DFT results

formula  space group  functional  minimum optical phonon frequency ω_min at the Γ point (imaginary modes negative) [cm^-1]
WCrO6  P4/mmm  MACE-MPA-0 (machine-learned potential)  -456.0
YGa2AlN4  P-42m  PET-OMat-S (machine-learned potential)  162.3